Task: estimate the r²SCAN result for V5WRu4 in P4/mmm.
Answer: B0 269 GPa

Task: estimate the PET-OMat-S (machine-learned potential) result for CrFe5Tl2 in I4/mmm.
Answer: B0 92 GPa

Q: What does PBEsol give for V3Mn4Ga in Pmmm, No. 47?
A: The B0 is 229 GPa.

Task: estimate the r²SCAN result for Pb4CdS2Se3 in R-3m.
Answer: B0 57 GPa

Q: What does r²SCAN give for HfZr5O6 in P-62m?
A: The B0 is 211 GPa.

Task: estimate the LDA result for MnFe4Al3 in P4/mmm, No. 123 (remark: doubtful).
Answer: B0 220 GPa

Q: What does PBEsol give for Ca2InSbO6 in R3, No. 146?
A: The B0 is 141 GPa.

Q: What does MACE-MPA-0 (machine-learned potential) give for Ti2Mn3Au in P63/mmc?
A: The B0 is 149 GPa.

Q: What does PET-OMAD-S (machine-learned potential) give for Cu4AgAl in C2/m, No. 12?
A: The B0 is 136 GPa.

Q: What does vdW-DF2 give for CdHg3S4 in R3m, No. 160?
A: The B0 is 42 GPa.

Task: estimate the SevenNet-0 (machine-learned potential) result for Ag3POSe3 in Cm.
Answer: B0 25 GPa

Task: estimate the PET-OMat-S (machine-learned potential) result for CdZn3Te4 in I-42m, No. 121.
Answer: B0 41 GPa

Task: estimate the PET-OMat-S (machine-learned potential) result for PtAgCu2Al6 in P3m1, No. 156.
Answer: B0 108 GPa

Task: estimate the Stillinger-Weber (force field) result for CdHg4SeTe4 in Imm2, No. 44.
Answer: B0 44 GPa

Task: estimate the PET-OMat-S (machine-learned potential) result for Ag2CoSnS4 in I-4.
Answer: B0 62 GPa

Task: estimate the PBEsol result for CuCo5 in Cmmm, No. 65.
Answer: B0 226 GPa